Computed values

Formula & Space group & System & Method & Remark & Result \\
\hline
Al3 Nb1 & I4/mmm, No. 139 & D022, uniaxial [001] tension under a fixed hydrostatic pressure of 8 GPa, all other stress components relaxed, stress and strain taken as increments from the hydrostatic state & r2SCAN & - & stiffness of the softest long-wavelength acoustic wave (at 15% tensile strain) 40.7 GPa; stiffness of the softest long-wavelength acoustic wave (at 17.5% tensile strain) 31.9 GPa \\
N at a subsurface interstitial site of Si-terminated TaSi$_2$(10-12) & - & N coverage 4.9 atoms/nm² (5 per cell), most weakly bound atom at its most stable site 2.15–4.3 Å below the surface, the rest staying adsorbed & BEEF-vdW on rescaled rev-vdW-DF2 geometries & the same calculation in rev-vdW-DF2 missed its lab check on pure metals & energy relative to N on the surface 1.89 eV \\
Mg diffusion along the coincidence interface of Cu(111) with O-terminated α-quartz SiO$_2$(0001) & - & 4:1 coincidence cell, rotation angle 0°, SiO$_2$ strained by 2.8% and 2.8% & r2SCAN & this method missed its lab check; an idealized interface; the defect probably lies lower away from the interface & activation energy including any defect formation (along [-101]) 1.67 eV \\
wurtzite-phase Al$_{0.86}$B$_{0.14}$N (0001) layer between two grounded N-terminated WN (0001) contacts & - & film of 8 cation planes, ordered alloy, rarer cation arranged in zigzag chains, WN in the NiAs structure strained in-plane to the film, abrupt interfaces and a single domain, plane 1 at the interface P points away from & r²SCAN+rVV10 & not checked against measurements; the electrode is strained by up to 5.5%; an electrode reconstructed & out-of-plane polar cation-anion offset in cation plane 1 0.41 Å; out-of-plane polar cation-anion offset in cation plane 2 0.54 Å; out-of-plane polar cation-anion offset in cation plane 3 0.56 Å; out-of-plane polar cation-anion offset in cation plane 4 0.56 Å; out-of-plane polar cation-anion offset in cation plane 5 0.56 Å; out-of-plane polar cation-anion offset in cation plane 6 0.56 Å \\